compound & space group & case & theory & result \\
\hline
monoclinic Co$_2$Pd$_3$Ni$_3$Ge$_8$ & Pm & -0.8% biaxial strain in the (100) plane & r2SCAN & average DOS within approximately ±0.4 eV of the Fermi level 0.342 states/eV per atom \\
bismuth telluride & - & freestanding sheet & HSE06 & IP 5.7 eV \\
LaB6 & Pm-3m & - & RPBE+D3 & calculated VBM–CBM gap 0.0 eV \\
Cu3Au-type PaIr$_3$ & - & +2.4% biaxial strain in the (001) plane & PBEsol & calculated VBM–CBM gap 0.0 eV \\